[rev-vdW-DF2] dissociation of adsorbed Ti(CH3)Cl3 into Ti(CH3)Cl2* and Cl* on Al-terminated Al3Ti(110) bearing 3.6 CH3CH(CH2)CH3 per nm², surface cell area 1.4 nm² (remark: this method missed its lab check on clean surfaces' barriers; the barrier may be too high, as the path starts above the reactants' lowest state; the clean surface was searched harder than the layer; DFT didn't follow the whole path; it binds differently on the clean surface): ΔΔE_TS (covered − clean, each vs. gas phase) = 2.17 eV
[r²SCAN] Cd1 S1 (F-43m), under [111] uniaxial tensile stress: shortest interatomic distance d(Cd–S) at the highest stress for pairs that were neighbours before straining = 2.57 Å, maximum Cd–S bond length at peak stress (bonds as defined in the unstrained crystal) = 2.84 Å
[r²SCAN] a-Ga-Zn-O (cation ratio Ga:Zn = 2:1), Ga atom (with a share of the trapped electrons; neighbours O at 1.83, 1.89 and 1.90 Å; nearest metal Ga at 2.47 Å; 1.27 Å from the defect) at an O vacancy with one H 3.5 Å away (charge -1; as H on metal; the missing O was bonded to 2 Ga and 1 Zn; the metals nearest to the vacant site are Ga at 1.3 Å, Ga at 1.8 Å, Zn at 2.1 Å, Ga at 3.2 Å and Ga at 3.5 Å) (remark: a learned potential made the glass; metals trap two of the electrons): Δn_s in the atomic sphere relative to the same atom without the defect = 0.08
[ωB97X-D3(BJ)] gas-phase InHCl2 + AlH3 ligand-exchange product complex before dissociation into InH2Cl and AlH2Cl, multiplicity = 1: aluminum–chlorine distance for the bond that the reaction forms = 2.10 Å, Al-Cl MBO (bond formed on reaction) = 1.16
[r²SCAN] AuAl2 (Fm-3m), dissolved Sb, rich limits set by the pure elements or spontaneous vacancies, ignoring other compounds (remark: this method missed its lab check): activation energy for Al-vacancy-mediated diffusion at equilibrium under Au-rich conditions, referenced to the most stable site = 1.93 eV, Al-rich equilibrium activation enthalpy of diffusion via V_Al, with its most stable site as the zero of energy = 3.56 eV
[r²SCAN] a-Ga-Zn-O (cation ratio Ga:Zn = 1:1), O atom (neighbours Ga at 1.80 Å (which has 4 O), Zn at 1.88 Å (3 O), Zn at 1.93 Å (4 O); 2.96 Å from the defect) at an O vacancy holding one H (charge +1; as H on metal; the missing O was bonded to 2 Ga and 1 Zn; nearest metals Zn at 1.9 Å, Ga at 2.0 Å, Ga at 3.1 Å, Zn at 3.3 Å and Zn at 3.5 Å) (remark: not checked against measurements; a learned potential made the glass; without the cell's charged background, about 0.2 eV higher per unit of positive charge; with the core hole its sign may differ): initial-state ΔBE(O 1s) vs. the O mean in the defect-free film = 0.12 eV, initial-state ΔBE(O 1s) vs. the same atom without the defect = 0.58 eV
[r2SCAN+rVV10] GaAlSb2 (P-4m2), Na on Ga's site, an ordered alloy: net atomic charge of Na from Bader analysis, defect charge state -1 = 0.77 e, net atomic charge of Na from Bader analysis, defect charge state -2 = 0.77 e
[r2SCAN with half a core hole] a-In–Ga–Zn–O with cation ratio In:Ga:Zn = 1:4:1, O atom (neighbours Ga at 1.86 Å (which has 4 O), In at 2.06 Å (5 O), In at 2.15 Å (5 O)), non-defective cell, melt-quench realization 1, spectrum broadened by 1 eV, photon energies calibrated using the experimental ZnO peak (remark: such values missed their lab check; a learned potential made the glass): E_onset (O K-edge, σ = 0.25 Mb) = 531.92 eV, O K-edge XAS intensity-weighted average energy (IWAE, 528–548 eV) = 538.83 eV, O K-edge NEXAFS peak position (1st of 3) = 533.7 eV, hν at the 2nd of 3 O K-edge absorption maxima = 536.4 eV, hν at O K-edge XAS peak 3 of 3 = 547.0 eV
[B3LYP-D4/C-PCM] second transition state of Si-O bond rupture in the wet etching of SiO2 by aqueous OH⁻ (cluster model Si(OSiH3)(OH)2-OSiH3), no further explicit waters, etchant at 1 mol/L, associative path; at this point: Si-O breaks: Si–O distance to the leaving group = 2.323 Å, imaginary frequency magnitude = 184 1/cm
[RPBE] grain-boundary diffusion of Ta along the (11-22)[1-100] symmetric tilt boundary of hcp Ru (remark: the same calculation in r2SCAN missed its lab check): energy change on segregation from the lowest-energy site in bulk Ru (negative if energetically favourable) = -0.32 eV
[r²SCAN] WSi2 (I4/mmm), Nb migration by the interstitial mechanism: transition-state niobium magnetic moment = 0 μ_B, V_rel (saddle point) = 31.8 Å3, closest Nb-Si contact in the saddle-point configuration = 2.26 Å, closest Nb-W contact in the saddle-point configuration = 2.52 Å
[PBEsol on HSE06 geometries] C (Fd-3m), Ge on C's site next to a vacancy of C, charge +1, spin 1/2, about C2h symmetry, nucleus: C with 4 C at 1.53 to 1.55 Å, 2.44 Å from the atom with the most spin, mean of 4 alike: ¹³C isotropic hyperfine parameter a_iso = 6.73 MHz, dipolar ¹³C hyperfine coupling constant T (A∥ = a_iso + 2T) = 2.42 MHz, atomic spin population (Voronoi partitioning) = 0.016 electrons
[r²SCAN] a-In–Ga–Zn–O with cation ratio In:Ga:Zn = 1:2:1, Ga atom (bonded to 4 O; 3.98 Å from the defect) at an O vacancy holding one H (charge -1; as H on metal; the missing O was bonded to 1 In and 2 Ga; nearest metals Ga at 1.9 Å, In at 2.0 Å, Ga at 2.5 Å, Zn at 2.7 Å and In at 3.1 Å) (remark: not checked against measurements; a learned potential made the glass; metals trap two of the electrons, and in HSE06 such forms are almost never as stable as charge +1; includes a lasting rearrangement of the glass; without the cell's charged background, about 0.2 eV higher per unit of positive charge; with the core hole its sign may differ): initial-state ΔBE(Ga 1s) vs. the Ga mean in the defect-free film = 0.57 eV, initial-state ΔBE(Ga 1s) vs. the same atom without the defect = 0.03 eV
[rev-vdW-DF2] the reaction SiHI* → SiH* + I* on Si/Ti-terminated Ti5Si3(0001) (remark: this method missed its lab check; the program warned about an electronic state; the barrier may be far too high, as the top wasn't joined to the reactant; no saddle, as the path falls straight to the products): top of the proposed energy profile, referenced to the adsorbed reactant = 0.82 eV
[PBEsol on HSE06 geometries] ZB GaAs, interstitial Ta, charge +2, spin 3/2, about Td symmetry, nucleus: Ga with 4 As at 2.44 to 2.48 Å, 4.72 Å from the atom with the most spin, mean of 12 alike: atomic spin population (Voronoi partitioning) = 0.011 electrons
[HSE] alpha-Al2O3, defect pair of Ga substituting for Al and La substituting for Al, charge +1, spin 1/2, about C1 symmetry, nucleus: Ga with 5 O at 1.82 to 2.12 Å, part of the defect, 2.36 Å from the atom with the most spin (remark: the isotropic part lacks core polarization): A_iso(⁶⁹Ga) = -53.1 MHz, Ga-69 dipolar hyperfine constant A_dip (A∥ = A_iso + 2A_dip) = -1.86 MHz
[r²SCAN] hydroxylated m-HfO2(-111) (2.3 terminal + 2.3 bridging OH nm⁻²) after 4.6 nm⁻² OH → Cl exchanges, one impact of a neutral 25 eV Ar atom, straight down the normal, aimed 0.71 Å off the Cl atom sitting 1.5 Å above the top and 0.86 Å off the Hf atom sitting 0.8 Å below the top, slab at 0 K, at the point of strongest force on the projectile (remark: not checked against measurements; one trajectory, not a mean): potential energy referenced to the undisturbed surface and a distant projectile = 10.21 eV
[HSE06 on r2SCAN geometries] a-In–Ga–Zn–O with cation ratio In:Ga:Zn = 4:1:1, O atom (bonded to 3 In; 3.23 Å from the defect) at an O vacancy (charge 0; the missing O was bonded to 4 In; nearest metals In at 1.8 Å, In at 2.0 Å, In at 2.4 Å, In at 2.7 Å and In at 3.6 Å) (remark: such values missed their lab check; a learned potential made the glass; it may ionize in a larger cell): nuclear quadrupole coupling constant C_Q of ¹⁷O = 4.57 MHz
[r2SCAN ΔSCF on r2SCAN+rVV10 geometries] bare TiN(100), C atom (bonded to 3 H and Al; one of 2 alike) of intact adsorbed AlHMe2, coverage 0.86 per nm² (remark: not checked against measurements): initial-state part of the C 1s shift (relative to C bonded to 3 H and Al in gaseous AlHMe2, after adding the adsorbate-free surface's work function) = -0.18 eV
[harmonic transition-state theory on rev-vdW-DF2] the reaction Al(CH3)2Br* → Al(CH3)2* + Br* on Al-terminated D023-ZrAl3(110) (remark: this method missed its lab check on barriers): log₁₀ of the forward rate constant k_f (s⁻¹) at 200 °C = 12.0, log₁₀ of the forward rate constant k_f (s⁻¹) at 300 °C = 12.0, log₁₀ of the forward rate constant k_f (s⁻¹) at 400 °C = 12.1, lg(k_rev/s⁻¹) at 300 °C, site-normalised, unit coverages = 11.3, log10 of the reactive sticking coefficient at 300 °C = 0.0
[r2SCAN+rVV10] pristine (0001) face of beta-Si3N4, band of the rock of CH3 bonded to C (mixed with the rock of CH3 bonded to N; rock of CH2 bonded to C and N; the highest in wavenumber of 3 such; 2 modes per cell) at the reacting site after the step Hf(NEtMe)4 → Hf(NEtMe)3* + NEtMe*, cell area 1.5 nm² (remark: such values missed their lab check in r2SCAN+rVV10; the product may have lower forms): minimum harmonic wavenumber among the band's modes = 1214 1/cm, position of the band's highest-lying mode in the harmonic approximation = 1226 1/cm
[HISS] oxygen vacancy with incorporated nitrogen near the interface between amorphous HfO2 and the amorphous InGa3Zn2O8 beneath it, 5.8 angstroms inside the HfO2 (amorphous) from interface 1 (remark: one site in one model; includes a wider rearrangement of the stack; the same calculation in HSE06 missed its lab check): defect level (+5/+4) above E_V of a-InGa3Zn2O8 = 2.38 eV
[RPBE on rescaled r2SCAN geometries] Ti (P63/mmc), free-standing 1.78 nm thick (10-10) film, 14 atomic planes, top and bottom Ti-terminated and truncated 0.85 Å above the next plane, [1-210] transport at 300 K (remark: not checked against measurements; functionals differ widely on its moments): Sharvin conductance per width G_Sh/W at a Fermi-level offset of -0.2 eV = 13.9 G₀/nm, Sharvin conductance per width G_Sh/W at a Fermi-level offset of -0.1 eV = 14.4 G₀/nm, Sharvin conductance per width G_Sh/W at a Fermi-level offset of +0.1 eV = 16.0 G₀/nm, Sharvin conductance per width G_Sh/W at a Fermi-level offset of +0.2 eV = 20.2 G₀/nm
[optB86b-vdW on r2SCAN geometries] B2 Hf1 (P6/mmm), vanadium substituting for Hf (remark: not checked against measurements; may not be converged with the cell's size): dissolution energy of V with elemental bulk V and Hf as reference states = 1.68 eV